Q: What does DD-RSH-CAM give for a beryllium-for-molybdenum substitution in rhombohedral MoS₂ (remark: a charge may not be stable; a lower state may be missing; a further charge may be stable)?
A: The lowest stable charge is -2 e.

Q: What does r2SCAN with HSE06 band edges give for the argon interstitial in alpha-quartz GeO₂ (P3₁21) (remark: the carriers may be the host's own; a lower state may be missing; a further charge may be stable)?
A: The lowest stable charge is 0.00 e.

Task: estimate the DD-RSH-CAM result for a bromine-for-nitrogen substitution in GaAl₇N₈ (Cm) (ordered alloy, 4b site with 3 Al and 1 Ga nearest neighbors at an average distance of 1.90 Å) (remark: a charge may not be stable).
Answer: lowest stable charge -1 e

Q: What does HSE06 give for the argon interstitial in HfSiO₄ (I4₁/amd) (remark: the carriers may be the host's own; a lower state may be missing; this method missed its lab check)?
A: The lowest stable charge is -2 e.

Task: estimate the r2SCAN with HSE06 band edges result for interstitial Ni in rutile MgF2 (P42/mnm) (remark: a lower state may be missing; a charge may not be stable; a further charge may be stable).
Answer: lowest stable charge -2 e

Q: What does HSE06 give for the silicon interstitial in InAl₃As₄ (P-43m) (ordered alloy) (remark: a charge may not be stable; a lower state may be missing; a further charge may be stable; this method missed its lab check)?
A: The lowest stable charge is -2 e.

Q: What does HSE06 give for the copper interstitial in orthorhombic Sb₂Se₃ (remark: a lower state may be missing; this method missed its lab check)?
A: The lowest stable charge is -1 e.

Task: estimate the HSE06 result for a cadmium-for-yttrium substitution in YAG (Y₃Al₅O₁₂) (Ia-3d) (remark: a further charge may be stable; not checked against measurements).
Answer: lowest stable charge -1 e